Simulation summary

B3 BeSe, temperature: 300
functional: r²SCAN
lattice thermal conductivity in its best direction at 300 K by the Boltzmann equation in r2SCAN: 99.98 W/(m K)
mean lattice thermal conductivity with one isotope of each element at 300 K by the Boltzmann equation in r2SCAN: 239.25 W/(m K)
share of the heat-carrying phonons' scattering that is by four-phonon collisions at 300 K by the Boltzmann equation in r2SCAN: 7.8 %
free path beyond which half of the heat is carried at 300 K by the Boltzmann equation in r2SCAN: 123.8 nm
lattice thermal conductivity along a at 300 K by the Boltzmann equation in r2SCAN: 99.98 W/(m K)
lattice thermal conductivity along b at 300 K by the Boltzmann equation in r2SCAN: 99.98 W/(m K)

Y2Zn15Al2 (space group R-3m, #166)
functional: GGA-PBEsol
phonon-limited resistivity at 300 K: 15.7 μΩ cm

LiMgTi2TaC2O3 (space group R3m, #160)
functional: phonons alone in PBEsol, at 300 K
mean free path of electrons at 300 K: 6.7 nm

anti-B-sesquioxide-type Mg3N2
functional: r2SCANh
formation energy: -0.83 eV per atom
lab value: Mg3N2 (cubic, Ia-3): formation enthalpy = -461 kJ/mol

CsW2(NO2)F14 (space group P-1, #2)
functional: r2SCAN+rVV10
Young's modulus: 21 GPa

Li2In4Se4S (space group P-3m1)
functional: HSE06
computed least direct gap: 0.74 eV
computed band gap with spin-orbit coupling: 0.71 eV

CaIn2Se4 (space group Cccm, #66)
functional: r2SCAN+rVV10
formation energy: -1.12 eV per atom

Fe9AsTe7 (space group P4mm, #99)
functional: r²SCAN
magnetic moment: 0.00 μB per atom